First-principles data

RPBE ΔSCF on r2SCAN+rVV10 geometries gives a surface Ru atom (bonded to O and 9 Ru, and to 2 C and Co of the adsorbate; 1.0 Å below the adsorbate-free surface's top heavy atom) beside reacted dicobalt hexacarbonyl tert-butylacetylene (split into C12H9Co2O6 (on O and Ru) and H (on Ru)) on Ru(0001) surface with a 1/4 ML p(2×2) oxygen adlayer in hcp hollow sites (surface coverage 0.57 nm⁻²) (remark: its lab check passed, but had no case like this; other products may be lower) a core-level Ru 3d5/2 binding energy (from the Fermi level, calibrated to one measured line) of 280.13 eV and a core-level Ru 3d5/2 binding-energy shift (relative to the substrate's own line) of 0.14 eV.